Simulation summary

formula  space group  case  method  remark  result
C3Ta2Y2  C2/m  (001)-oriented surface, thickness t = 10.9 Å  HSE06  -  work function Φ 3.9 eV
F4MnZn  Pnc2  neutral interstitial Mn, supercell size: 24 atoms  PBEsol  not the ground state  cell spin magnetic moment 25 Bohr magnetons; largest atomic spin magnetic moment 4.315 Bohr magnetons
AlMn2Mo  P4/mmm  -  PET-OMat-S (machine-learned potential)  -  bulk modulus K 204 GPa
Cs2NaCeCl6  Fm-3m  Ba substituting for Cs, 1 in 8  PBEsol  -  cell spin magnetic moment 5 Bohr magnetons; largest atomic spin magnetic moment 1.168 Bohr magnetons
ordered SrAl0.5In0.5Bi2  Pmma  -  MACE-MPA-0 (machine-learned potential)  -  formation energy per atom -0.4 eV per atom
Au2MgY  P4/mmm  (110)-oriented surface, thickness t = 4.8 Å  r2SCAN  doubtful  density of states N(E) averaged over approximately E_F ± 0.2 eV 0.790 states/eV per atom
ordered Mg0.5Zn0.5Hf2  P4/mmm  -  PBEsol  -  formation energy per atom -0.1 eV per atom
In5Ga2P5As2  Imm2  -  AM05  -  theoretical largest energy gap near the Fermi level 0.328 eV; theoretical electronic gap between occupied and empty levels 0.328 eV